Calculated properties

When Hg substituting for Ga in FeCo2Ga (Fm-3m) (1 in 8) is calculated with PBEsol+DMFT, the long-time d-shell moment in the paramagnet (maximum over sites) is 2.588 Bohr magnetons and the max. instantaneous d moment is 2.788 Bohr magnetons.
We ran PBEsol+DMFT on the (10-10) surface of Fe6Ge2P (P-62m) (16.4 Å film) and found that its long-time d-shell moment in the paramagnet (maximum over sites) is 2.318 Bohr magnetons and its max. instantaneous d moment is 2.601 Bohr magnetons.
We ran PBEsol+DMFT on a substitutional Cr impurity at the Te site in β-TeO3 (1 in 8) and found that its long-time d-shell moment in the paramagnet (maximum over sites) is 0.000 Bohr magnetons and its max. instantaneous d moment is 1.742 Bohr magnetons.
We ran PBEsol+DMFT on neutral C in an interstitial position in Zr4NiS8 (C2/m, monoclinic) (26-atom cell) and found that its long-time d-shell moment in the paramagnet (maximum over sites) is 0.711 Bohr magnetons and its max. instantaneous d moment is 1.075 Bohr magnetons.
We ran PBEsol+DMFT on B2 TiRu and found that its long-time d-shell moment in the paramagnet (maximum over sites) is 0.045 Bohr magnetons and its max. instantaneous d moment is 1.556 Bohr magnetons.
When Fe substituting for Cu in Pd2CuIn (P4/mmm) (1 in 8) is calculated with PBEsol+DMFT, the long-time d-shell moment in the paramagnet (maximum over sites) is 2.814 Bohr magnetons and the max. instantaneous d moment is 2.905 Bohr magnetons.
When orthorhombic perovskite CaVO3 is calculated with PBEsol+DMFT, the long-time d-shell moment in the paramagnet (maximum over sites) is 0.424 Bohr magnetons and the max. instantaneous d moment is 1.573 Bohr magnetons.
When the (101) surface of Ta4FeRh (P4/mcc) (3.9 Å film) is calculated with PBEsol+DMFT, the long-time d-shell moment in the paramagnet (maximum over sites) is 0.188 Bohr magnetons, the max. instantaneous d moment is 1.756 Bohr magnetons and the quasiparticle mass enhancement is 1.065.
We ran PBEsol+DMFT on Co6NiSi7 (C2/m) and found that its long-time d-shell moment in the paramagnet (maximum over sites) is 0.264 Bohr magnetons and its max. instantaneous d moment is 1.309 Bohr magnetons.
When Sb substituting for Bi (site 1 of 2) in MnBi2GeS6 (R3) (1 in 6) is calculated with PBEsol+DMFT (remark: not the ground state), the long-time d-shell moment in the paramagnet (maximum over sites) is 4.666 Bohr magnetons and the max. instantaneous d moment is 4.704 Bohr magnetons.
We ran PBEsol+DMFT on a substitutional Cl impurity at the S site (next to 2 Hf and 1 V) in Hf2ZrVS8 (P2/m, monoclinic) (1 in 16) and found that its long-time d-shell moment in the paramagnet (maximum over sites) is 1.813 Bohr magnetons and its max. instantaneous d moment is 2.271 Bohr magnetons.
When a neutral Ni vacancy (4-fold site) in PtNi5Se8 (I-4m2) (28-atom cell) is calculated with PBEsol+DMFT, the long-time d-shell moment in the paramagnet (maximum over sites) is 0.119 Bohr magnetons and the max. instantaneous d moment is 1.089 Bohr magnetons.